DFT results

At the LDA on r²SCAN+rVV10 geometries level, an isolated slab with 6 metal-atom layers built from bulk ferroelectric Pca21 ZrO2 in the (010) orientation (polar axis c, in-plane lattice relaxed, with areas as cut, bare) (remark: not checked against measurements) shows an E_surf (mean of both faces) of 1.93 J m⁻², an energy measured from that of the bulk P21/c monoclinic structure of 577.1 meV per cation, a parent bulk phase energy with the monoclinic (P21/c) bulk set to zero of 40.1 meV per cation and an abs(E_vac(top face) − E_vac(bottom face)) of 0.00 eV.